{"compound": "SiBi4Te7", "space_group": "P-3m1", "system": "at 2 GPa", "method": "LDA", "calculated smallest direct gap [eV]": 0.297}
{"compound": "gamma′-TiCo3", "system": "+1.5% uniaxial strain along [111], other dimensions held", "method": "EAM (force field)", "energy relative to the unstrained cell [meV/atom]": 2.403, "uniaxial stress, positive in tension [GPa]": 3.983}
{"compound": "LaZnGa", "space_group": "Ima2", "method": "HISS+SOC", "remark": "doubtful: it includes the strain energy of another functional's geometry", "energy relative to the Imm2 structure [meV/atom]": 9.00}
{"compound": "Cu4Lu4Se7S", "space_group": "Imm2", "method": "r²SCAN", "formation energy [eV per atom]": -1.2}